compound & space group & functional & formation energy [eV/atom] \\
\hline
CsCa$_2$La$_2$BiFe$_2$TiO$_{12}$ & P$\bar{1}$ & DFT-r2SCAN & -2.71 \\
Ni$_{27}$Au$_{14}$Ge$_{10}$ & P$\bar{3}$ & DFT-r2SCAN & -0.13 \\
monoclinic thallium gallium sulfide & - & r2SCAN+rVV10 & -0.77 \\
K$_{15}$MgIn$_{15}$SnO$_{32}$ & Cm & DFT-r2SCAN & -1.81 \\